Calculated properties

## Li2Te2V (R-3m, No. 166)
Meep, on r2SCAN with the gap of HSE06 results
extinction ratio of the wire-grid polariser at a wavelength of 193 nm: 28.2 dB
wire-grid polarizer transmittance at 193 nm: 28 %

## C3Cl2Hf2Zr2 (P-3m1, No. 164)
Meep, on r2SCAN+D4 results
extinction ratio of the wire-grid polariser at a wavelength of 193 nm: 35.3 dB
wire-grid polarizer transmittance at 193 nm: 26 %

## CuFeLiS4Sn (I-4, No. 82)
Meep, on r2SCAN with the gap of HSE06 results
extinction ratio of the wire-grid polariser at a wavelength of 193 nm: 38.8 dB
wire-grid polarizer transmittance at 193 nm: 26 %

## GeIRb2S4Sb (P21, No. 4)
Meep, on r2SCAN+rVV10 with the gap of HSE06 results
extinction ratio of the wire-grid polariser at a wavelength of 193 nm: 38.6 dB
wire-grid polarizer transmittance at 193 nm: 27 %

## BiBrCdO2 (Pnma, No. 62), gap: HSE06, wavelength: 193, period: 100, width: 30, height: 150
an index that was given by hand results
remark: with an index that was given by hand
extinction ratio of the wire-grid polariser at a wavelength of 193 nm: 55.0 dB
wire-grid polarizer transmittance at 193 nm: 28 %
film n at 193 nm: 2.22
extinction coefficient κ of the film at a wavelength of 193 nm: 1.15

## H6IrY (R-3m, No. 166), gap: HSE06, wavelength: 193, period: 100, width: 30, height: 150
an index that was given by hand results
remark: with an index that was given by hand
extinction ratio of the wire-grid polariser at a wavelength of 193 nm: 47.8 dB
wire-grid polarizer transmittance at 193 nm: 27 %
film n at 193 nm: 2.22
extinction coefficient κ of the film at a wavelength of 193 nm: 1.22